At the TM level, an ultrathin sheet of Hf3S4Se2 shows an ionization energy of 6.13 eV.
According to HSE06, PtPdTe2Se2 (010) in Pc (slab thickness = 6.5 Å) has an ionization energy of 5.57 eV.
According to vdW-DF2, HfZr2SiC4 (11-20) in P3m1 (slab thickness = 8.6 Å) has an ionization energy of 3.77 eV.
At the r2SCAN+D3(BJ) level, ordered AlAs0.5Sb0.5 (010) in Pmc2_1 (slab thickness = 21.7 Å) shows an ionization energy of 5.03 eV.
According to LDA, the (11-20) surface of KIrS2 in R-3m (7.4 Å film) has an ionization energy of 3.76 eV.
At the TASK level, the (001) surface of NaAsS2 in C2/c (13.7 Å film) shows an ionization energy of 5.11 eV.
At the HSE06 level, SrCa5Se6 (010) in C2/m (slab thickness = 18.9 Å) shows an ionization energy of 4.95 eV.
According to r2SCAN, Cs2NaCrF6 (110) in Fm-3m (slab thickness = 9.2 Å) has an ionization energy of 5.19 eV.
According to GAM, Pb6Se5Te (010) in C2/m (slab thickness = 13.1 Å) has an ionization energy of 4.52 eV.
At the r2SCAN+D4 level, InAl2NP2 (100) in Imm2 (slab thickness = 3.8 Å) shows an ionization energy of 6.05 eV.
At the r2SCAN level, SnGe4Si (010) in Cm (4.1 Å slab, dangling bonds saturated with H) shows an ionization energy of 5.05 eV.
According to LDA, ordered Mg0.5Zn0.5S (010) in Pnma (slab thickness = 5.5 Å) has an ionization energy of 5.93 eV.
At the optB88-vdW level, the (10-10) surface of Ba2MgF6 in P-3m1 (14.9 Å film) shows an ionization energy of 5.98 eV.
According to vdW-DF-C09, an ultrathin sheet of Zr3S2Se3Te has an ionization energy of 5.27 eV.
According to HSE06+D3, an ultrathin sheet of MoSSe in Pnnm (1L) has an ionization energy of 5.98 eV.
According to r2SCAN, InGa3N3As (010) in Cm (slab thickness = 3.5 Å) has an ionization energy of 5.61 eV.